Task: estimate the HSE06 hybrid DFT result for an H-containing Si vacancy near the interface of HfSiO4 on (001) Si (3.1 Å into the silicon from its upper (001) interface with HfSiO4 (interface 1)) (remark: one site in one model; includes a wider rearrangement of the stack; the defect moves or rebonds away from this site; its depth differs with its charge; not checked against measurements).
Answer: binding energy (positive if bound) relative to interstitial H 7.9 Å into the Si (Fermi level at the VBM of Si) 0.74 eV